DFT results

| crystal | space group | system | method | remark | result |
|---|---|---|---|---|---|
| α-cristobalite SiO$_{2}$(101) surface with 4.9 single silanol groups per nm² | - | band of the bend of OH bonded to Hf and Si (one mode per cell) at the reacting site after the step O-Hf(NEtMe)(OH)2* + H2O → O-Hf(OH)3* + HNEtMe (earlier: Hf(NEtMe)4 binds at O-H and loses NEtMe as HNEtMe, then H2O replaces the grafted group's NEtMe with OH, releasing HNEtMe (twice)), 1.6 nm² per periodic cell | rev-vdW-DF2 | such values missed their lab check in r2SCAN+rVV10; the product may have lower forms | harmonic frequency 976 1/cm |
| monoclinic hafnium(IV) oxide | P2$_{1}$/c, monoclinic | complex formed by the oxygen vacancy and hafnium-site niobium (VO–NbHf), charge -2, spin 1/2, on the O site with 4 Hf at a mean 2.20 Å, about C1 symmetry, nucleus: O with 2 Hf at 2.01 to 2.02 Å and 1 Nb at 2.08 Å, 2.08 Å from the atom with the most spin | HSE | - | ¹⁷O HFC principal value A$_{ii}$ (lowest in magnitude) 2.26 MHz; ¹⁷O principal hyperfine coupling constant (middle by magnitude) 4.40 MHz; ¹⁷O principal hyperfine coupling constant (largest in magnitude) -13.2 MHz; core spin-polarisation contribution to A$_{iso}$(¹⁷O) 2.76 MHz |